DFT results

Compound & Symmetry & Method & Density of states within about 0.4 eV of the Fermi level [states/eV per atom] & Shear modulus (Hill average) [GPa] & Young's modulus (Hill average) [GPa] & Highest zone-centre vibration of the computed cell [cm⁻¹] & Poisson's ratio (Hill average) & Longitudinal speed of sound in a polycrystal [km/s] \\
\hline
C$_3$N$_2$OTi$_{12}$ & #35 & PBEsol & 0.556 & 124.2 & 310.1 & 703.1 & 0.248 & 8.728 \\